First-principles data

## Ba$_{2}$PdZn$_{3}$Sn$_{4}$ (P-4m2)
DFT (r2SCAN) results
wavelength (dip in reflectance): 740 nm
reflectance (dip in reflectance): 48 %

## Nb2CuC (P63/mmc)
DFT (r2SCAN) results
wavelength (dip in reflectance): 510 nm
reflectance (dip in reflectance): 44 %

## DyIrIn (P-62m)
DFT (r2SCAN) results
wavelength (dip in reflectance): 540 nm
reflectance (dip in reflectance): 45 %

## NiCuSn4 (P4/mmm)
DFT (r2SCAN) results
wavelength (dip in reflectance): 410 nm
reflectance (dip in reflectance): 60 %

## Ba$_{2}$RhGa (R3m)
r2SCAN+rVV10 results
wavelength (dip in reflectance): 430 nm
reflectance (dip in reflectance): 41 %

## CaMg$_{4}$Zn$_{2}$ (Cmmm)
DFT (r2SCAN) results
wavelength (dip in reflectance): 600 nm
reflectance (dip in reflectance): 71 %

## Ca$_{4}$Pd$_{2}$AgAu (R-3m)
DFT (r2SCAN) results
wavelength (dip in reflectance): 460 nm
reflectance (dip in reflectance): 47 %

## Hf$_{2}$Rh$_{3}$In (P-3m1)
DFT (r2SCAN) results
wavelength (dip in reflectance): 580 nm
reflectance (dip in reflectance): 36 %

## Ba$_{2}$YO$_{4}$ (I4/mmm)
DFT (r2SCAN) results
wavelength (dip in reflectance): 480 nm
reflectance (dip in reflectance): 5 %

## Ba$_{2}$CaAu$_{3}$Bi$_{4}$ (P-4m2)
r2SCAN+rVV10 results
wavelength (dip in reflectance): 560 nm
reflectance (dip in reflectance): 43 %

## Sc$_{4}$Ru$_{2}$ZnGa (R-3m)
DFT (r2SCAN) results
wavelength (dip in reflectance): 690 nm
reflectance (dip in reflectance): 37 %

## SrAgZn$_{2}$Ge (Imm2)
DFT (r2SCAN) results
wavelength (dip in reflectance): 500 nm
reflectance (dip in reflectance): 49 %

## V$_{3}$Cr$_{3}$Mn$_{2}$ (Pmmm)
DFT (r2SCAN) results
wavelength (dip in reflectance): 610 nm
reflectance (dip in reflectance): 51 %

## Sc$_{4}$AsSe$_{2}$S (P2/m)
DFT (r2SCAN) results
wavelength (dip in reflectance): 540 nm
reflectance (dip in reflectance): 18 %

## La$_{3}$Rh$_{4}$Si$_{4}$ (I-43m)
DFT (r2SCAN) results
wavelength (dip in reflectance): 570 nm
reflectance (dip in reflectance): 42 %

## Sc$_{3}$Ru$_{2}$PdSn$_{3}$ (P-62m)
DFT (r2SCAN) results
wavelength (dip in reflectance): 570 nm
reflectance (dip in reflectance): 46 %

## Sc$_{3}$PdAl$_{3}$Sn$_{2}$ (P-62m)
DFT (r2SCAN) results
wavelength (dip in reflectance): 450 nm
reflectance (dip in reflectance): 44 %

## SrLa$_{4}$Se$_{5}$ (C2/m)
r2SCAN+rVV10 results
wavelength (dip in reflectance): 410 nm
reflectance (dip in reflectance): 8 %

## Zr$_{4}$C$_{3}$As (P6$_{3}$/mmc)
DFT (r2SCAN) results
wavelength (dip in reflectance): 640 nm
reflectance (dip in reflectance): 39 %

## Y$_{3}$MgN (Cmmm)
DFT (r2SCAN) results
wavelength (dip in reflectance): 700 nm
reflectance (dip in reflectance): 41 %

## V$_{5}$Zn (C2/m)
DFT (r2SCAN) results
wavelength (dip in reflectance): 500 nm
reflectance (dip in reflectance): 53 %

## La$_{2}$Pt$_{5}$Ga$_{4}$ (Fmmm)
DFT (r2SCAN) results
wavelength (dip in reflectance): 390 nm
reflectance (dip in reflectance): 36 %

## LiMgPd$_{2}$Al$_{2}$ (P-3m1)
DFT (r2SCAN) results
wavelength (dip in reflectance): 480 nm
reflectance (dip in reflectance): 31 %

## Ti$_{2}$Mo (C2/m)
DFT (r2SCAN) results
wavelength (dip in reflectance): 550 nm
reflectance (dip in reflectance): 52 %